DFT results

Ge3Si [P3m1]
functional: hybrid DFT (HSE06)
calculated band gap: 0.5 eV

Cd3Zr [I4/mmm]
functional: DFT (r2SCAN)
calculated band gap: 0.0 eV

As2Ge2Te5 [P-3m1], (0001) in-plane biaxial strain of -1.2%
functional: DFT (PBE)
calculated band gap: 0.3 eV

AsIn2P [P3m1]
functional: SCAN
calculated band gap: 0.4 eV